Simulation summary

- CH3CH2O adsorbed on the (111) face of rhodium with an existing adlayer of 1.9 acac/nm², 1.57 nm² cell, acac: acetylacetonate: r2SCAN+rVV10//rev-vdW-DF2 (remark: the same calculation in rev-vdW-DF2 missed its lab check on clean surfaces; the slab's lower magnetic state isn't used; the clean surface's cell may differ in width) change in adsorption energy from the clean surface (positive if weaker) 0.11 eV